Computed values

* isolated slab with 2 metal-atom layers built from bulk P21/c ZrO2 in the (111) orientation, pristine surfaces, 2D lattice optimized, areas of the initial as-cut cell: HSE06 on r2SCAN+rVV10 geometries (remark: not checked against measurements; the film left that phase as it relaxed, and what it became depends on the search; the k-mesh can miss a band edge) mean ionization potential (IP) of the top and bottom surfaces 8.47 eV, depth of the conduction band minimum below the vacuum level, averaged over both faces 2.77 eV, computed band gap E_g (counting any surface states) 5.70 eV
* a free-standing (010) film of 6 cation layers cut from polar orthorhombic (Pca21) HfO2, polar axis c, with 1 NH3 taken up on each face per 26 Å² cell: HSE06 on r2SCAN+rVV10 geometries (remark: this method missed its lab check; sensitive to the arrangement of H; the k-mesh can miss a band edge) ionisation potential from the bulk valence band maximum averaged over the two faces 6.51 eV